Calculated properties

Compound  Space group  Case  Theory  Remark  Isotropic ¹⁹⁹Hg hyperfine coupling a [MHz]  Axial ¹⁹⁹Hg hyperfine coupling b (A∥ = a + 2b) [MHz]
bixbyite In2O3  Ia-3  Hg on In's site, charge 0, spin 1/2, on the In site with 6 O at a mean 2.19 Å, about C2 symmetry, nucleus: Hg with 4 O at 2.13 to 2.25 Å, part of the defect, 2.13 Å from the atom with the most spin  DD-PBE0 on HSE06 geometries  the isotropic part lacks core polarization  -2423  -132
4H-SiC  P63mc  Hg on Si's site, 4H polytype, charge 0, spin 1, on the hexagonal site of Si, about Cs symmetry, nucleus: Hg with 4 C at 2.12 to 2.21 Å, part of the defect, 2.21 Å from the atom with the most spin  DD-PBE0 on HSE06 geometries  the isotropic part lacks core polarization  -775  -90.4
MgO (magnesium oxide)  Fm-3m  Hg-for-Mg substitution (Hg_Mg), charge +2, spin 1, about Oh symmetry, nucleus: Hg with 6 O at 2.15 to 2.16 Å, part of the defect and with the most spin  PBEsol on HSE06 geometries  the isotropic part lacks core polarization  -608  0.00
monoclinic ZrO2  P21/c  Hg on Zr's site, charge -1, spin 1/2, about C1 symmetry, nucleus: Hg with 6 O at 2.12 to 2.43 Å, part of the defect, 2.2 Å from the atom with the most spin  DD-PBE0 on HSE06 geometries  this charge is never the stable one; the isotropic part lacks core polarization  -1673  -117